Computed values

## Ir(111) with no preadsorbed species, band of the skeletal bend at CH bonded to two C, Ir and Pt (mixed with the skeletal bend at CH bonded to two C and Pt; the lower in wavenumber of 2 such; one mode per cell) at the reacting site after the step Pt(MeCp)Me3 → C9H15Pt* + H* (Pt(MeCp)Me3 dissociates at a C-H bond of the ring's methyl), cell area 1.0 nm²
r2SCAN+rVV10 results
remark: the product may have lower forms
portion of the band attributable to the stated motion: 41 %